Simulation summary

Compound & Space group & Case & Method & Remark & Result \\
\hline
YNiP & P6$_3$/mmc, No. 194 & - & r²SCAN & - & lattice parameter a 3.869 Å; length of lattice vector c 15.597 Å \\
Cu$_2$O(100) model of the Cu native oxide, with 5.6 bridging OH sites per nm² & - & reaction RuO4 → RuO3* + O*, supercell area 1.43 nm², p$_{gas}$ = 10 Pa & transition-state theory on rev-vdW-DF2//r²SCAN+rVV10 & this method missed its lab check on sticking probabilities; a lower path may exist; a spin crossing wasn't calculated; a structure isn't fully relaxed; an electron probably moves on adsorption; its electronic state is in doubt; the product can fall back, so it assumes a further step that takes 1 s; with estimated vibrations & log10 of the site-normalized net reaction rate in s⁻¹ at 150 °C, with competing channels neglected -13.0; log10 of the site-normalized net reaction rate in s⁻¹ at 250 °C, with competing channels neglected -10.7; log10 of the site-normalized net reaction rate in s⁻¹ at 350 °C, with competing channels neglected -9.6; log10 of the site-normalized net reaction rate in s⁻¹ at 450 °C, with competing channels neglected -9.9 \\
Co & P6$_3$/mmc, No. 194 & cleavage along a (0001) plane decorated with H interstitials, H coverage 6.37 atoms nm⁻² or 1 per 3 primitive 1×1 cells, no net cell charge, cleavage through a 1.98 Å interlayer gap & GGA-PBEsol & - & traction at a rigid opening displacement of 2.2 Å 4.32 GPa \\
rutile SnO$_2$ & P4$_2$/mnm, No. 136 & Ga on the Sn site, ground-state structure at each charge state q & HSEsol & not checked against measurements & relaxation volume at charge -1, Fermi level at the top of the valence band -4.0 Å^3; ΔV$_{rel}$ (q = -1, E$_F$ = E$_C$) -12.5 Å^3; dE_f/dε_∥ ((001) biaxial strain, tension positive, charge state -1, E$_F$ = E$_{VBM}$) 38 meV/%; formation energy strain slope, uniaxial tension ∥ [100], q = -1, E$_F$ − E$_{VBM}$ = 0 8 meV/% \\
regular Hf-O bond near the a-HfO$_2$/a-SiO$_2$ interface & - & 2.1 Å into the amorphous HfO2 from interface 1, total charge 0, reaction: among the atoms of Hf-O + NH3, a step that breaks Hf-O, Hf-O, Hf-O, Hf-O, Hf-O, Hf-O, Hf-O and N-H and forms Hf-O, Hf-N, Hf-O and O-H & RPBE & one path at one site in one model; an end point may not be fully relaxed; not checked against measurements & energy change from the isolated neutral site and gaseous NH$_3$ to the initial state 0.69 eV; final-state energy relative to the isolated neutral site and gas-phase NH$_3$ 3.23 eV \\
Si-N bond-breaking reaction in wet etching of silicon nitride (modeled as a Si(NHSiH$_3$)$_3$-NH$_2$ cluster) by aqueous HF$_2$⁻ with NH$_4$⁺ & - & explicit solvation by 3 extra waters, 1 molar etchant in preassociated form, associative channel & ωB97M-V/C-PCM//B3LYP-D4 & this method missed its lab check; the change with temperature is unreliable; ωB97M-V's Si-N barriers are far below those from measured etch rates & per-bond log10 TST rate (rate in s⁻¹) for 1 M preassociated etchant at T = 80 °C 5.4 \\
Rh self-diffusion along the coincidence interface of Rh(111) with N-terminated WC-type TaN(0001) & - & 16:13 heterointerface supercell, azimuthal angle 13.9°, misfit strain of 1.5% and 1.5% accommodated in TaN & GGA-PBEsol & the same calculation in r2SCAN missed its lab check; an idealized interface & activation energy for diffusion along [$\bar{1}$01] (including any defect formation energy) 2.33 eV; activation energy for diffusion along [1$\bar{2}$1] (including any defect formation energy) 2.33 eV \\
amorphous InGaZnO$_4$ surface with an OH density of 6.9 nm⁻² & - & reaction O-GaMe2* + H2O → O-GaMe(OH)* + CH4 (co-reactant's ligand exchange; following O-H* + GaMe3 → O-GaMe2* + CH4; the grafted Ga is bonded to two O of the surface), lateral cell area of 1.16 nm² & transition-state theory on HSE06-D3(BJ)//r²SCAN+rVV10 & r2SCAN+rVV10 missed its lab check on barriers; a lower path may exist; one patch of a glass that a learned potential made; other bonds change too; the barrier may be largely the molecule's release from another site & log10(k/s⁻¹) from the adsorbed state at 400 °C 2.2 \\
Be-doped α-PbO$_2$-type TiO$_2$ (1 Be_Ti + 1 V_O per 8 f.u.) & - & most favorable arrangement found, no external stress & HSE06 on r²SCAN+rVV10 geometries & the same calculation in r2SCAN+rVV10 missed its lab check; the α-PbO2-type cell is partly reconstructed; these methods wrongly put other TiO2 phases below rutile; the α-PbO2-type cell's phonons weren't tested & ΔE$_{tot}$ w.r.t. the rutile-type phase -5.8 meV per formula unit \\
adatom of H on free-standing monolayer WSe2 (2H) under 4% biaxial tension & - & - & rev-vdW-DF2 & depends on the cell's size; the same atoms are lower as another defect; not checked against measurements & E$_{form}$ (neutral, from H$_2$ gas) 1.63 eV \\
Ti(NH$_3$)Cl$_4$(ads) → Ti(NH$_2$)Cl$_4$(ads) + H(ads) on TiN(100) with mixed N/Ti termination & - & - & r²SCAN+rVV10//rev-vdW-DF2 & this method puts whole depositions too far uphill & energy change of the surface reaction, each species adsorbed on its own 0.73 eV \\
La$_3$Pd$_4$Ge$_4$ & Immm, No. 71 & r2SCAN-relaxed structure, a < b < c & LAK + Boltzmann transport with a constant mean free path & the same calculation in r2SCAN missed its lab check; so anisotropic that a polycrystal's value can lie far from the mean & 1/(e·abs(mean R$_H$)) at 295 K 2.93 ×10²² cm⁻³; Hall mobility per nm of mean free path at 295 K 1.16 cm²/Vs \\
gaseous Zr(OtBu)2 & - & name: bis(tert-butoxo)zirconium & ωB97M-V//ωB97X-D3(BJ) & - & Zr 5s weight in the excess-electron MO of the relaxed anion 67 %; Zr 4d weight in the excess-electron MO of the relaxed anion 26 %; weight of the relaxed anion's excess-electron orbital outside the span of the occupied free-atom shells 5 %; rms radius of the added electron's orbital at the anion equilibrium geometry 2.6 Å \\
methylated amorphous SiO2 (a model of SiOCH), with 2.8 Si-CH3 and 1.4 OH per nm² & - & tricarbonyl(trimethylenemethane)ruthenium adsorbed on a full inhibitor layer of 1,3-dimethylimidazol-2-ylidene (bound by IMe + H* → C5H9N2*; 0.7 per nm²), 1.45 nm² cell, gas at 10 Pa & transition-state theory on ωB97M-V//r²SCAN+rVV10 & not checked against measurements; one patch of a glass that a learned potential made; the slab may have a lower form; with estimated vibrations & log10 θ$_{mol}$,eq (fractional, non-reactive) at 250 °C -8.8 \\
amorphous HfO$_2$ with 6.7×10¹⁴ F atoms/cm² & - & ligand transfer F* + BCl3 → Cl* + BFCl2, which hands Cl to a top Hf atom (originally bonded to 5 F and 1 O), A = 1.19 nm² per surface cell & RPBE//r²SCAN+rVV10 & not checked against measurements; one patch of a glass that a learned potential made; the surface is metastable, as it has a lower form & reactant adsorption energy before reaction (negative means binding) -0.04 eV; energy of reaction between the separated reactants and the separated products -0.24 eV; reaction energy with products still adsorbed, relative to the separated reactants -0.06 eV; desorption energy of the product molecule -0.17 eV \\
cation-codoped polar orthorhombic HfO$_2$ containing Y (3.12% of cation sites) and Nb (3.12% of cation sites) & - & zero stress, single Hf$_{30}$YNbO$_{64}$ SQS cell, homogeneous polarization switching with polar and spacer layers interchanged & r²SCAN+rVV10 & this method missed its lab check; another path to the same state is lower; real films switch at far lower fields & forward-switching intrinsic E$_c$, from the steepest gradient of the energy–polarization path 15.9 MV/cm; backward intrinsic coercive field (maximum-slope estimate from the switching path) 16.3 MV/cm \\
polar orthorhombic (Pca21) Hf0.5Zr0.5O2 with Ca on 3.12% of the cation sites and compensating vacancies on 1.56% of the O sites & - & clamped to the polar phase's (111) plane at +3% biaxial strain, in its own lowest orientation, one quasi-random Zr16Hf15CaO63 cell & GGA-PBEsol & not checked against measurements & energy relative to the polar orthorhombic Pca2_1 film 0.0 meV per formula unit \\
4H-SiC(0001), with one H on each top Si atom, after replacing 6.1 H per nm² by F & - & A = 0.98 nm² per surface cell & r²SCAN+rVV10 & on the hexagonally stacked one of this polytype's two terraces & number of back bonds broken in the simulation cell 0.0 \\
non-crystalline Ga-Zn oxide of metal composition Ga:Zn = 5:1 & - & Ga atom (bonded to 4 O; 3.92 Å from the defect) at an O vacancy holding one H (charge +1; as H on metal; the missing O was bonded to 3 Ga; nearest metals Ga at 1.8 Å, Ga at 2.2 Å, Ga at 2.4 Å, Ga at 3.3 Å and Ga at 3.5 Å) & HSE06 on r²SCAN geometries & such values missed their lab check; a learned potential made the glass & C_Q (e²qQ/h) of ⁷¹Ga -16.1 MHz \\
W$_5$Si$_3$ & I4/mcm, No. 140 & substitutional W on the Si sublattice paired with a single Si vacancy & r²SCAN & not checked against measurements; a lower path may exist & saddle-point volume minus initial-state volume for a jump along c 8.3 Å^3; Vineyard prefactor of the jump rate, c-axis hop 0.81 THz; modulus of the saddle-point imaginary phonon frequency for c-axis migration 6.7 THz \\
hexagonal GaN (P63mc) with S substituting for 6.25% of the N atoms (2.7×10²¹ cm⁻³) & - & periodic dopants in the neutral charge state, lattice vectors of the r2SCAN-relaxed undoped host & r²SCAN & not checked against measurements & ⟨Δa/a⟩ expected on full cell relaxation 1.434 %; (c − c₀)/c₀ expected on cell optimisation 1.809 %; linear strain transverse to c on releasing the cell constraint 1.247 %; linear lattice strain per unit dopant concentration 5.22 Å^3; calculated bandgap shift caused solely by the dopants' lattice strain -0.307 eV \\
O-precovered Ru(0001) (0.25 ML, hcp sites, 2×2) & - & C atom (in C7H9; bonded to H and 2 C, and to Ru of the surface; C-C 1.43 to 1.45 Å, C-surface Ru 2.23 Å; one of 3 alike) of the adsorbed product of the step Ru(EtCp)2 → Ru(EtCp)* + EtCp*, surface coverage 0.99 nm⁻² & r²SCAN on r²SCAN+rVV10 geometries & the product may have lower forms & ground-state QTAIM charge of C -0.15 e; C Bader charge (core-hole state, incl. hole charge) -1.20 e; gain in QTAIM electron population of the adsorbate due to the core hole (exaggerates the charge transfer) 0.87; range (max − min) of C 1s shifts over like atoms in the initial-state approximation 0.08 eV \\
the gas-phase ion-pair formation e⁻ + MoCp(NH2) → MoCp⁺ + NH2⁻ + e⁻ & - & - & ωB97M-V//ωB97X-D3(BJ) & not checked against measurements & thermodynamic threshold energy at 0 K 9.32 eV \\
dissociation of SiHN(C(CH$_3$)(NCH$_3$))(CH$_3$)* into SiN(C(CH$_3$)(NCH$_3$))(CH$_3$)* and H* on Si-terminated IrSi(011) (b < a < c setting) & - & - & rev-vdW-DF2 & - & stretched Si-H bond length in the TS geometry (bond breaking) 1.83 Å; modulus of the imaginary harmonic frequency of the transition structure on a rigid slab 318 cm-1; net adsorbate charge at the transition state from Bader analysis 0.11 e; ZPE correction to the forward barrier -0.09 eV \\
interfacial Ge dangling bond (Si₂Ge back-bonds) at SiO$_2$ on unstrained Si$_{0.75}$Ge$_{0.25}$(001) & - & 1.4 Å into the Si0.75Ge0.25 from interface 1, total charge 0, reaction: Ge• + H2 → Ge-H + H & LC-ωPBE & one path at one site in one model; the released atom ends up bonded, not free; an end point may not be fully relaxed; the reactants have a lower arrangement; the same calculation in HSE06 missed its lab check & energy of the initial state with respect to the neutral dangling bond plus free H$_2$ 0.31 eV \\
InAl$_7$N$_8$ & Cm, No. 8 & Ar in an interstitial position, atomically ordered alloy & r²SCAN with HSE06 band edges & the carriers may be the host's own; a lower state may be missing; an unsure finite-size correction; the host's gap may be too narrow & charge-state transition level (+/2+) referenced to the VBM 0.73 eV; charge-state transition level (+/2+) under the CBM 3.80 eV \\
gaseous Rh(allyl)(CO) & - & name: (allyl)(carbonyl)rhodium & ωB97M-V without VV10//ωB97X-D3(BJ) & - & electric dipole moment 1.85 D \\
EtCOOH adsorbed on β-Si3N4(0001) with 6.0 NH2 and 6.0 NH per nm² & - & 0.67 intact molecules per nm² & ωB97M-V//r²SCAN+rVV10 & not checked against measurements & adsorption energy (negative if bound) -0.71 eV \\
Al$_{0.75}$Sc$_{0.25}$N (wurtzite), La content 16.7% of cation sites & - & (0001)-oriented film at 0% biaxial strain, single Al$_{28}$Sc$_{12}$La$_8$N$_{48}$ special quasirandom structure & r²SCAN & the same calculation in r2SCAN+rVV10 missed its lab check & ε$_∞$ perpendicular to c 5.65; ε∞ (E ∥ c) 5.76 \\
silyl-transfer reaction NbI$_5$ + SiH$_4$ → Nb(SiH$_3$)I$_4$ + HI in the gas phase & - & - & transition-state theory with Eckart tunneling on ωB97M-V//ωB97X-D3(BJ) & not checked against measurements & decadic logarithm of the fraction of reactive collisions in the infinite-pressure limit at 100 °C -16.8; decadic logarithm of the fraction of reactive collisions in the infinite-pressure limit at 200 °C -14.1; decadic logarithm of the fraction of reactive collisions in the infinite-pressure limit at 300 °C -12.4; decadic logarithm of the fraction of reactive collisions in the infinite-pressure limit at 400 °C -11.1 \\
aqueous conversion of [Ni(OH)2(H2O)4]⁺ (octahedral, doublet) to [Ni(OH)2(H2O)3]⁺ (square pyramidal, doublet) & - & H₂O(l) used to balance the equation & r²SCAN-D4/SMD//B3LYP-D4 with no outer waters & not checked against measurements & Gibbs energy change under standard-state conditions at 25 °C 18.6 kJ mol⁻¹ \\
atomic I adsorbed on Al/Sc-terminated Al3Sc(111) precovered with 13.8 Al per nm² & - & lateral cell area: 1.16 nm² & r²SCAN+rVV10//rev-vdW-DF2 & the same calculation in rev-vdW-DF2 missed its lab check on clean surfaces & adsorption energy E$_{ads}$ (negative = bound) -2.71 eV; adsorption energy penalty vs. the clean surface (positive = weaker binding) 0.38 eV \\